DFT results

Calculations on Rh2Zn (I4/mmm) with PBEsol+DMFT yield a maximum long-time d-shell magnetic moment in the paramagnetic phase of 0.161 Bohr magnetons, a largest instantaneous d-shell magnetic moment of 1.234 Bohr magnetons and a quasiparticle mass enhancement factor m*/m_b of 1.256.